First-principles data

Q: What does DFT-r2SCAN give for orthorhombic V2Pt in Fmmm, No. 69?
A: The near-Fermi-level density of states (DOS, window half-width ≈ 0.2 eV) is 1.133 states/eV per atom and the Fermi velocity averaged over the Fermi surface is 2.989 10⁵ m/s.

Task: estimate the DFT-HSE06 result for tetragonal Cu2PSe4 in I-42m, No. 121.
Answer: near-Fermi-level density of states (DOS, window half-width ≈ 0.2 eV) 0.701 states/eV per atom

Task: estimate the DFT-HSE06 result for the (101) facet of tetragonal Nb5Mo4Fe in P4/mmm, No. 123 (9.3 Å film) (remark: doubtful).
Answer: near-Fermi-level density of states (DOS, window half-width ≈ 0.2 eV) 0.549 states/eV per atom and largest on-site spin moment 2.831 μ_B

Q: What does DFT-r2SCAN give for tetragonal Y2Pt2Sn in P4/mbm, No. 127?
A: The near-Fermi-level density of states (DOS, window half-width ≈ 0.2 eV) is 0.469 states/eV per atom.

Q: What does HSE12s give for SrAu2Ge2 in P4/nmm?
A: The near-Fermi-level density of states (DOS, window half-width ≈ 0.2 eV) is 0.371 states/eV per atom.

Task: estimate the HISS result for Pt7Sn3 in C2/m.
Answer: near-Fermi-level density of states (DOS, window half-width ≈ 0.2 eV) 0.188 states/eV per atom

Task: estimate the r2SCAN+SOC result for the (110) facet of tetragonal Pt3Pd2 in I4/mmm, No. 139 (5.8 Å film).
Answer: near-Fermi-level density of states (DOS, window half-width ≈ 0.2 eV) 1.576 states/eV per atom

Q: What does rev-vdW-DF2 give for the (001) surface of V3SiC in Pnma (5.6 Å film)?
A: The near-Fermi-level density of states (DOS, window half-width ≈ 0.2 eV) is 1.061 states/eV per atom.

Task: estimate the DFT-PBEsol result for the (100) facet of monoclinic Rh5Cu in C2/m, No. 12 (11.9 Å film).
Answer: near-Fermi-level density of states (DOS, window half-width ≈ 0.2 eV) 1.724 states/eV per atom

Q: What does DFT-PBEsol give for Mn2TiS4 in Cm?
A: The near-Fermi-level density of states (DOS, window half-width ≈ 0.2 eV) is 0.678 states/eV per atom, the near-E_F spin polarization is -22.00 %, the Hill-averaged shear modulus G_H is 78.56 GPa, the VRH-averaged elastic modulus E is 185.7 GPa, the largest on-site spin moment is 1.447 μ_B and the Poisson's ratio from the Hill-averaged bulk and shear moduli is 0.182.

Q: What does DFT (LDA) give for the (11-20) facet of hexagonal Hf2CSi in P6_3/mmc, No. 194 (8.1 Å film) (remark: doubtful)?
A: The near-Fermi-level density of states (DOS, window half-width ≈ 0.2 eV) is 0.588 states/eV per atom.

Q: What does r2SCAN+SOC give for the (010) facet of orthorhombic Hf3Pt2PdZnIn2 in Amm2, No. 38 (12.9 Å film)?
A: The near-Fermi-level density of states (DOS, window half-width ≈ 0.2 eV) is 0.582 states/eV per atom.

Q: What does DFT-r2SCAN give for the (10-10) facet of rhombohedral Sc4Au3Sn in R-3m, No. 166 (6.9 Å film)?
A: The near-Fermi-level density of states (DOS, window half-width ≈ 0.2 eV) is 0.779 states/eV per atom.

Task: estimate the MVS result for the (11-20) facet of rhombohedral YHfN2 in R-3m, No. 166 (6.5 Å film).
Answer: near-Fermi-level density of states (DOS, window half-width ≈ 0.2 eV) 0.552 states/eV per atom

Q: What does DFT (LDA) give for the (001) facet of tetragonal HfZr2CN2 in I4/mmm, No. 139 (13.8 Å film)?
A: The near-Fermi-level density of states (DOS, window half-width ≈ 0.2 eV) is 0.258 states/eV per atom.

Q: What does DFT-PBEsol give for the (010) surface of Hf5TaC6 in C2/m (9.7 Å film) (remark: doubtful)?
A: The near-Fermi-level density of states (DOS, window half-width ≈ 0.2 eV) is 0.350 states/eV per atom.

Q: What does DFT (LDA) give for tetragonal Ba5AgZn4 in P4/mmm, No. 123?
A: The near-Fermi-level density of states (DOS, window half-width ≈ 0.2 eV) is 0.786 states/eV per atom.

Q: What does DFT-HSE06 give for the (110) facet of tetragonal MgPd5Ag4 in P4/mmm, No. 123 (4.5 Å film)?
A: The near-Fermi-level density of states (DOS, window half-width ≈ 0.2 eV) is 0.198 states/eV per atom.

Task: estimate the PBEsol+SOC result for tetragonal FeRh2Al3 in P4/mmm, No. 123.
Answer: near-Fermi-level density of states (DOS, window half-width ≈ 0.2 eV) 0.564 states/eV per atom

Task: estimate the SCAN+rVV10 result for the (100) facet of tetragonal CaRh2Si2 in I4/mmm, No. 139 (6.1 Å film) (remark: doubtful).
Answer: near-Fermi-level density of states (DOS, window half-width ≈ 0.2 eV) 0.519 states/eV per atom

Q: What does DFT (LDA) give for the (10-11) facet of rhombohedral Ru4Ir in R-3m, No. 166 (6.9 Å film)?
A: The near-Fermi-level density of states (DOS, window half-width ≈ 0.2 eV) is 1.327 states/eV per atom.

Q: What does DFT-HSE06 give for the (010) facet of monoclinic La6NSe3S2 in C2/m, No. 12 (6.1 Å film)?
A: The near-Fermi-level density of states (DOS, window half-width ≈ 0.2 eV) is 0.316 states/eV per atom.

Q: What does DFT-r2SCAN give for the (100) surface of D022 NbAl3 in I4/mmm (3.8 Å film)?
A: The near-Fermi-level density of states (DOS, window half-width ≈ 0.2 eV) is 0.855 states/eV per atom.

Q: What does DFT-PBEsol give for the (100) facet of tetragonal NpOSe in P4/nmm, No. 129 (3.8 Å film) (remark: doubtful)?
A: The near-Fermi-level density of states (DOS, window half-width ≈ 0.2 eV) is 2.242 states/eV per atom and the near-E_F spin polarization is 100 %.